Calculated properties

HSE06+D3 gives Zr2TiPtS8 (P2/m) a shortest bond length from Ti to its first coordination sphere of 2.450 angstrom and a distance from titanium to the furthest atom in its first coordination sphere of 2.456 angstrom.
mBJ+SOC gives InAlSe2 (I-42d) a hole effective mass (harmonic mean over directions) of 0.553 m_e.
r²SCAN+D3(BJ) gives ZrNAt (Pmmn) an average volume per atom of 25 Å³/atom.
hybrid DFT (HSE06) gives AgBiTe2 (R-3m) (initial symmetry P-3m1) (remark: doubtful: it includes the strain energy of another functional's geometry) a relative energy E_rel (reference: R-3m structure) of -5.73 meV per atom.
DFT (r2SCAN) predicts that K6Na6BiSb3 (Cm) has a formation enthalpy of -0.6 eV atom⁻¹.
MACE-MPA-0 (machine-learned potential) predicts that Ba2Ni3P3 (Immm) has a formation enthalpy of -0.7 eV atom⁻¹.
GFN1-xTB (tight binding) gives 1T-NbS2 an average volume per atom of 15 Å³/atom.
DFT-LDA predicts that B20 FeSi (-4.5% equibiaxial strain in (110)) has an average volume per atom of 10 Å³/atom.
DFT (r2SCAN) predicts that Cr3Ir (Pm-3n) (+3% biaxial strain in the (001) plane, other dimensions held) has a shortest bond length from Ir to its first coordination sphere of 2.610 angstrom and a distance from iridium to the furthest atom in its first coordination sphere of 2.636 angstrom.
SevenNet-0 (machine-learned potential) predicts that ZrPdAgTl (F-43m) has a wavenumber of the lowest-lying optical phonon at the Brillouin zone centre (negative if imaginary) of 75.97 cm-1.
mBEEF predicts that WCu7 (Fm-3m) (on the lattice of WRh7) (remark: doubtful) has a DOS within ~0.2 eV of EF of 0.416 states/eV per atom and a largest local magnetic moment (spin contribution) of 1.713 μ_B.
DFT-LDA predicts that NiAs-type NbS (P6_3/mmc) (under uniaxial strain of -1.5% in the [11-20] direction) has a DOS within ~0.2 eV of EF of 0.682 states/eV per atom and a Fermi-surface average of vF of 5.080 10⁵ m/s.
PBEsol+DMFT predicts that Heusler FeCo2Ga (+1.6% equibiaxial strain in (001)) has a maximum PM-phase persistent d-shell moment of 2.590 μ_B and a maximum short-time (τ = 0) d-shell moment of 2.792 μ_B.
AM05 gives HfV2WO10 (P4) (external pressure of 10 GPa) (remark: doubtful) a hole effective mass (harmonic mean over directions) of 0.571 m_e.
DFT (r2SCAN) predicts that Na2Cu2CaBi2 (R-3m) has a DOS within ~0.2 eV of EF of 0.081 states/eV per atom, a shear modulus (VRH average) of 24.60 GPa, an E_Hill of 60.25 GPa, a stiffness matrix element C11 of 95.84 GPa, a stiffness matrix element C12 of 32.46 GPa and a stiffness matrix element C13 of 14.63 GPa.
PET-OMat-S (machine-learned potential) predicts that Al3Mo2Cu (P4/mmm) has an average volume per atom of 15 Å³/atom.